Computed values

With r²SCAN+U+V, we obtain for Ti2V4O9 (space group P-3c1, trigonal) (element: V) a mean U by linear response in r2SCAN of 6.23 eV and a mean V to the ligands by linear response in r2SCAN of 1.21 eV.
With r²SCAN+U+V, we obtain for Cd2MnO4 (space group Pbam, orthorhombic) (element: Mn) a mean U by linear response in r2SCAN of 7.28 eV and a mean V to the ligands by linear response in r2SCAN of 1.16 eV.
Calculations on CuCdF4 (space group I4/mcm, tetragonal) (element: Cu) with r²SCAN+U+V yield a mean U by linear response in r2SCAN of 6.61 eV and a mean V to the ligands by linear response in r2SCAN of 1.55 eV.